Simulation summary

formula, symmetry, case, method, remark, result
clean Ge(100)-p(2×2) with buckled dimers, -, "C atom (bonded to 3 H and Al, and to Ge of the surface) of intact adsorbed AlMe3, adsorption density 0.78 nm⁻²", HSE06 ΔSCF on r2SCAN+rVV10 geometries, "its lab check passed, but had no case like this; at best metastable, as a reacted form is lower", "core-level C 1s binding energy (from the vacuum level of the adsorbate-free surface, calibrated to one measured line) 289.31 eV"
gaseous Sn(NH2)2, -, name: diamidotin, binary-encounter-Bethe (BEB) theory on G0W0 levels//ωB97X-D3(BJ), not checked against measurements, "electron-impact ionization rate coefficient (Maxwellian electrons, kT = 2 eV) 5.8e-16 m³/s; electron-impact ionization rate coefficient (Maxwellian electrons, kT = 3 eV) 3.8e-15 m³/s; electron-impact ionization rate coefficient (Maxwellian electrons, kT = 5 eV) 2e-14 m³/s; electron-impact ionization rate coefficient (Maxwellian electrons, kT = 10 eV) 8.7e-14 m³/s"
amorphous In2O3, -, "In atom (bonded to 6 O; 2.81 Å from the defect) at an O vacancy holding two H (charge +2; as one H on metal and a hydroxyl; the missing O was bonded to 4 In; nearest metals In at 2.0 Å, In at 2.3 Å, In at 2.4 Å, In at 2.9 Å and In at 4.0 Å)", HSE06 on r2SCAN geometries, "such values missed their lab check, which had only other elements; a learned potential made the glass", quadrupole coupling C_Q of ¹¹⁵In -120 MHz
Al on Si's site near the interface of SiO2 on the polar faces of Al0.25Ga0.75N, -, "1.3 Å into the amorphous SiO2 from interface 2, the N face, (000-1), of Al0.25Ga0.75N against SiO2, at a site bonded to 1 N + 3 O, Fermi level at the VBM of Al0.25Ga0.75N, against fcc Al and Si", hybrid DFT (HSE06), one site in one model; a hybrid's energy for a metal is a doubtful reference; not checked against measurements, formation energy (charge +1) 0.65 eV; formation energy (charge 0) 1.42 eV; formation energy (charge -1) 2.23 eV
monoclinic hafnium(IV) oxide, P2₁/c, "defect pair of a La dopant on a Hf site and interstitial Cu, charge state +2", DFT (r2SCAN), such values missed their lab check, "initial-state O 1s binding-energy shift from the perfect crystal (one atom 0.9 Å from the defect's centre) 1.62 eV; initial-state O 1s binding-energy shift from the perfect crystal (one atom 2.1 Å from the defect's centre) 1.85 eV; initial-state O 1s binding-energy shift from the perfect crystal (mean over 2 atoms 2.3 Å from the defect's centre) 0.23 eV; initial-state O 1s binding-energy shift from the perfect crystal (one atom 2.6 Å from the defect's centre) 0.18 eV; initial-state O 1s binding-energy shift from the perfect crystal (one atom 3.1 Å from the defect's centre, the lower in value of 2 sorts there) 0.42 eV; initial-state O 1s binding-energy shift from the perfect crystal (one atom 3.1 Å from the defect's centre, the higher in value of 2 sorts there) 1.88 eV"
formation of CH₃O* and H* from CH₃OH* on the Ru(0001) slab with Cp preadsorbed at a surface density of 1.3 nm⁻², -, cell cross-section 1.59 nm^2, rev-vdW-DF2, -, O-H distance in the transition state (breaking bond) 1.41 Å; magnitude of the transition state's imaginary frequency (rigid slab) 1169 cm-1; net Bader charge on the adsorbate in the transition state -0.40 e; zero-point correction to the forward barrier -0.23 eV
wolfram, Im3̄m, "randomly distributed substitutional Ag on W sites, c = 3.0/100 per lattice site", LDA on PBEsol geometries, -, density of states at the Fermi level 0.49 states/(eV atom)
amorphous GeSe2, -, "reaction Se-Se + H2S → Se-SH + H-Se of one molecule with one Se-Se bond, at one 2.34 Å bond picked for a low transition state, with the attacked Se bonded to 1 Se and 1 Ge, and the leaving Se to 1 Se and 1 Ge at an angle of 102° to the bond", r2SCAN+rVV10, a learned potential made the glass, "theoretical gap of the cell at Γ (before the molecule comes) 1.28 eV; theoretical gap of the cell at Γ (with the molecule beside it, before it reacts) 1.29 eV; theoretical gap of the cell at Γ (at the transition state) 1.02 eV; theoretical gap of the cell at Γ (in the product) 1.26 eV"
quartz-type germanium(IV) oxide, -, "B dopant on a Ge site, charge -1, C2 symmetry, atom: the defect's B, with 4 O as neighbours", DFT (r2SCAN), -, "on-site force constant (stiffest axis, with all other atoms held) 28.5 eV/Å²; on-site force constant (middle axis, with all other atoms held) 24.6 eV/Å²; on-site force constant (softest axis, with all other atoms held) 24.4 eV/Å²"
moly disilicide, I4/mmm, "O bound to the Si vacancy, O coordinated by 2 Si and 1 Mo, vacancy formation energy included, O referenced to O₂ gas and removed Si to elemental Si", PBEsol on rescaled r2SCAN geometries, not checked against measurements; vacancy energies converge slowly with the cell's size in this crystal, solution energy (without zero-point energy) 1.52 eV; solution energy (with zero-point energy from r2SCAN) 1.55 eV
"amorphous mixed oxide of indium, gallium and zinc in the atomic proportions 1:3:6", -, "O atom (bonded to 1 Ga and 2 Zn; to 1 Ga and 3 Zn without the defect; 3.26 Å from the defect) at interstitial H (charge -1; as H on metal; nearest metals Zn at 1.7 Å, Zn at 1.7 Å, Ga at 2.9 Å, Zn at 3.1 Å and Ga at 3.4 Å)", LAK on r2SCAN geometries, such values missed their lab check; a learned potential made the glass; usually not the lowest form at this charge, quadrupole coupling C_Q of ¹⁷O 4.41 MHz
zinc blende boron monoarsenide, -, "S dopant on an As site, electrically neutral, paramagnetic with 1 unpaired e⁻", DFT (r2SCAN), -, on-site force constant of S (softest direction) 9.2 eV/Å²; on-site force constant of S (intermediate direction) 16.5 eV/Å²; on-site force constant of S (stiffest direction) 16.5 eV/Å²
Si₀.₅Ge₀.₅(100)-(2×1):F (one F per dimer atom), -, "etch step F2(g) → F (on a further Si and a further Ge) + F (on a further Si), with the surface's Si-Ge parted (the first reaction of F2 near the Si-Ge dimer bond of (*GeF)(*Si)2SiF), near the site: one Ge that starts bonded to F at 1.75, Si at 2.40, Si at 2.47 and Ge at 2.44 Å, 1.22 nm² cell", r2SCAN+rVV10, one random arrangement of the alloy, zero-point correction to the activation barrier (from the adsorbed state) -0.03 eV; zero-point correction to the transition-state energy (relative to the separated reactants) 0.01 eV; zero-point correction to the adsorption energy before reaction 0.03 eV; zero-point correction to the reaction energy (from the separated reactants to the product) 0.05 eV
4H-SiC, P63mc, "Fe on C's site, 4H polytype, quasi-cubic (k) C site, charge +1, 1 unpaired electron, Fe relaxed off the site, like an interstitial beside a vacancy, no free-carrier scattering, 1e20 defects/cm³, averaged over directions", HSE06 (partly with r2SCAN force constants) + T-matrix and Boltzmann transport, "the same calculation in r2SCAN missed its lab check on dopants that give free carriers; the defect's scattering is probably a little low; leaves out scattering by the defect's spin or reorientation; may not be converged in the phonon mesh; from a small supercell, whose images affect the defect strongly", lattice thermal conductivity at 300 K (free paths limited by boundaries to 20 nm) 22.5 W/(m K); lattice thermal conductivity at 300 K (free paths limited by boundaries to 100 nm) 42.1 W/(m K); lattice thermal conductivity at 300 K (free paths limited by boundaries to 1000 nm) 67.0 W/(m K)
third transition state in the aqueous cleavage of the Si-P bond of Si(OH)3-PH2 (a cluster model of phosphorus-doped silicon) by HF2⁻, -, "3 further explicit waters, etchant at 1 mol/L, associative path; at this point: H transfer", ωB97M-V/SMD//B3LYP-D4, -, intrinsic atomic orbital charge on the central Si 1.97 e; intrinsic atomic orbital charge on the leaving P -0.48 e
aqueous-phase oxidation of SiH(SiH₃)₂-SiH₃ (a model cluster for silicon) by HO₂⁻ at the Si-Si bond, -, "1 M etchant, +4 explicit H2O, multi-step oxidation", ωB97M-V/SMD//B3LYP-D4, this method missed its lab check, gas-phase electronic part of the Gibbs energy barrier at 25 °C -79.1 kJ/mol; continuum solvation part of the Gibbs energy barrier at 25 °C 76.7 kJ/mol; zero-point part of the Gibbs energy barrier at 25 °C 3.8 kJ/mol; thermal enthalpy part of the Gibbs energy barrier at 25 °C 2.6 kJ/mol; entropic (-TΔS) part of the Gibbs energy barrier at 25 °C 47.3 kJ/mol